Formula, Space group, Method, Volume per atom [A^3/atom]
tetragonal Ca₂TaIr₄Si₃, "P4̄m2, #115", rev-vdW-DF2, 17.6